First-principles data

* corundum (alumina), rhodium interstitial, total spin moment of 0 μB in the +3 charge state and 1 μB in the +2 charge state, with a metastable structure in the +3 charge state: DD-r2SCAN offset ΔQ of the potential energy curve minima for charge states +3 and +2 1.48 amu^½ Å, maximum atomic displacement between charge states +3 and +2 0.18 angstrom
* amorphous indium-gallium oxide (3:1 In:Ga), O atom (bonded to 2 In and 1 Ga; 2.61 Å from the defect) at an O vacancy (charge +2; the missing O was bonded to 2 In and 2 Ga; nearest metals In at 2.2 Å, Ga at 2.4 Å, In at 2.5 Å, Ga at 2.6 Å and Ga at 3.4 Å): DFT (r2SCAN) (remark: not checked against measurements; a learned potential made the glass; includes a lasting rearrangement of the glass; without the cell's charged background, about 0.2 eV higher per unit of positive charge; with the core hole its sign may differ) initial-state chemical shift of the O 1s binding energy from its mean in the defect-free film -0.22 eV, initial-state ΔBE(O 1s) vs. the same atom without the defect -0.06 eV
* short-circuited SrVO3/PbTiO3/SrVO3 (001) capacitor with a tetragonal P4mm film and SrO-terminated electrodes, film: 17 cation layers, termination: TiO2, electrodes: SrVO3 (cubic perovskite) strained to the film, model: abrupt single-domain: PBEsol with a finer k-mesh on r2SCAN+rVV10 geometries (remark: the same calculation in r2SCAN+rVV10 missed its lab check; sensitive to spin; carriers spilled into the film in r2SCAN+rVV10, so barriers and fields reflect a pinned band edge, not the interface; includes any change in the interface's bonding) change in electron Schottky barrier height on polarization reversal (P away from minus toward the electrode) 1.15 eV
* zinc-blende Si0.5Ge0.5, platinum incorporated on the silicon sublattice, alloy with ordered site occupancy, spin-only moment 2 μ_B at charge state 0, 1 μ_B at charge state -1: HISS (remark: the same atoms are lower as another defect; the spin is unsure) offset ΔQ of the potential energy curve minima for charge states 0 and -1 3.34 amu^½ Å, maximum atomic displacement between charge states 0 and -1 0.16 angstrom
* NH2N* → NHN* + H* on W(110): rev-vdW-DF2 dTS(N-H), breaking bond 1.42 angstrom, modulus of the imaginary harmonic frequency of the transition structure on a rigid slab 1392 cm⁻¹, Bader charge on the adsorbate in the transition state (net) -1.12 e, ZPVE correction to the forward barrier height -0.22 eV
* the product complex of the gas-phase reaction Si(OCH3)3(CH2CH2CH3) + Si(OH)(OSiH3)3 → Si(OCH3)2(CH2CH2CH3)(OSi(OSiH3)3) + CH3OH, singlet; second reactant: a molecular model of a lone silanol; surface modeled: silica: ωB97X-D3(BJ) hydrogen–oxygen distance for the bond that the reaction forms 0.97 angstrom, Mayer bond order of the H–O bond formed in the reaction 0.92
* monoclinic hafnium oxide, niobium incorporated on the hafnium sublattice, charge -1, spin 1, about C1 symmetry, nucleus: Nb with 7 O at 2.11 to 2.28 Å, part of the defect and with the most spin: DD-PBE0 on HSE06 geometries (remark: transition-metal guests' couplings missed their lab check; the orbital term is left out, and may be large) anisotropic hyperfine constant b of ⁹³Nb (A∥ = a + 2b) 25.8 MHz
* GaAs(110), with one OH on each top Ga and one H on each top As, reaction O-H* + SiMe3(NMe2) → O-SiMe3* + HNMe2 (first ligand exchange), 1.35 nm² cell: HSE06-D3(BJ)//r2SCAN+rVV10 (remark: not checked against measurements) precursor-state adsorption energy before reaction (negative = bound) -0.78 eV, reaction energy from separated reactants to separated products -1.08 eV, pre-desorption reaction energy, from separated reactants to adsorbed products -1.52 eV, desorption energy of the gaseous product 0.44 eV